{"compound": "Ga7As6Sb", "space_group": "I-4m2, No. 119", "system": "-0.8% (001) biaxial strain", "method": "GGA-PBEsol", "atomic volume [Å³ per atom]": 23}
{"compound": "LiBaBi", "space_group": "P-62m, No. 189", "method": "PBE+D3(BJ)", "elastic stiffness c13 [GPa]": 21.64, "elastic stiffness c33 [GPa]": 62.99, "elastic stiffness c44 [GPa]": 27.79}
{"compound": "TlAlPAs", "space_group": "R3m, No. 160", "method": "LDA", "atomic volume [Å³ per atom]": 24}
{"compound": "ZrSi3C4", "space_group": "P3m1, No. 156", "method": "PET-MAD-S 1.6 (machine-learned potential)", "formation energy from the elements [eV per atom]": -0.2}
{"compound": "InAl2SbAs2", "space_group": "Imm2, No. 44", "method": "PET-OMat-S (machine-learned potential)", "bulk modulus [GPa]": 54}
{"compound": "Pb2HfSnO6", "space_group": "Pmm2, No. 25", "method": "GGA-PBEsol", "directionally averaged hole effective mass (harmonic mean) [m0]": 0.641}
{"compound": "FeTaO4", "space_group": "C2/m, No. 12", "method": "r²SCAN", "min. NN distance for Fe [angstrom]": 1.880}
{"compound": "LiBaGaP2", "space_group": "I-4m2, No. 119", "method": "RPBE", "atomic volume [Å³ per atom]": 22}